DFT results

amorphous SiO2/HfO2 gate stack with 75% Pa–25% Ta oxide dipole layer | r²SCAN (remark: a learned potential made the glass) | Vth change: -0.242 V | added thickness: 3.32 angstrom | excess energy per cation over the crystalline oxide: 0.231 eV
amorphous SiO2/HfO2 gate stack with 50% Eu–50% Ga oxide dipole layer | r²SCAN (remark: a learned potential made the glass) | Vth change: -0.156 V | added thickness: 2.35 angstrom | excess energy per cation over the crystalline oxide: 0.017 eV
amorphous SiO2/HfO2 gate stack with 50% Ga–50% Te oxide dipole layer | r²SCAN (remark: a learned potential made the glass) | Vth change: -0.413 V | added thickness: 2.85 angstrom | excess energy per cation over the crystalline oxide: -0.066 eV
amorphous SiO2/HfO2 with an oxide layer of 75% B and 25% Sc | r²SCAN (remark: a learned potential made the glass) | Vth change: -0.235 V | added thickness: 2.15 angstrom | excess energy per cation over the crystalline oxide: 0.131 eV
amorphous SiO2/HfO2 gate stack with 75% Th–25% Zr oxide dipole layer | r²SCAN (remark: a learned potential made the glass) | Vth change: -0.287 V | added thickness: 3.04 angstrom | excess energy per cation over the crystalline oxide: 0.499 eV
amorphous SiO2/HfO2 gate stack with 75% Ti–25% Te oxide dipole layer | r²SCAN (remark: a learned potential made the glass) | Vth change: -0.373 V | added thickness: 2.77 angstrom | excess energy per cation over the crystalline oxide: 0.035 eV
amorphous SiO2/HfO2 gate stack with 75% Dy–25% La oxide dipole layer | r²SCAN (remark: a learned potential made the glass) | Vth change: -0.403 V | added thickness: 2.62 angstrom | excess energy per cation over the crystalline oxide: -0.207 eV
amorphous SiO2/HfO2 gate stack with 50% Tc–50% Y oxide dipole layer | r²SCAN (remark: a learned potential made the glass) | Vth change: -0.427 V | added thickness: 4.27 angstrom | excess energy per cation over the crystalline oxide: -0.181 eV
amorphous SiO2/HfO2 with an oxide layer of 75% Pa and 25% Zr | r²SCAN (remark: a learned potential made the glass) | Vth change: -0.098 V | added thickness: 3.12 angstrom | excess energy per cation over the crystalline oxide: 0.246 eV
amorphous SiO2/HfO2 gate stack with NbO_x dipole layer | r²SCAN (remark: a learned potential made the glass) | Vth change: -0.194 V | added thickness: 3.38 angstrom | excess energy per cation over the crystalline oxide: -0.007 eV
amorphous SiO2/HfO2 with an oxide layer of 50% Li and 50% Rb | r²SCAN (remark: a learned potential made the glass) | Vth change: -1.58 V | added thickness: 1.95 angstrom | excess energy per cation over the crystalline oxide: -1.30 eV
amorphous SiO2/HfO2 gate stack with 75% Tm–25% Pa oxide dipole layer | r²SCAN (remark: a learned potential made the glass) | Vth change: -0.113 V | added thickness: 2.68 angstrom | excess energy per cation over the crystalline oxide: 0.146 eV
amorphous SiO2/HfO2 gate stack with 75% Sn–25% Ge oxide dipole layer | r²SCAN (remark: a learned potential made the glass) | Vth change: 0.030 V | added thickness: 2.75 angstrom | excess energy per cation over the crystalline oxide: 0.700 eV
amorphous SiO2/HfO2 gate stack with 50% Al–50% Nb oxide dipole layer | r²SCAN (remark: a learned potential made the glass) | Vth change: 0.032 V | added thickness: 2.68 angstrom | excess energy per cation over the crystalline oxide: 0.207 eV
amorphous SiO2/HfO2 gate stack with 75% Sn–25% Dy oxide dipole layer | r²SCAN (remark: a learned potential made the glass) | Vth change: -0.060 V | added thickness: 2.73 angstrom | excess energy per cation over the crystalline oxide: 0.493 eV
amorphous SiO2/HfO2 gate stack with EuO_x dipole layer | r²SCAN (remark: a learned potential made the glass) | Vth change: -0.406 V | added thickness: 2.74 angstrom | excess energy per cation over the crystalline oxide: -0.156 eV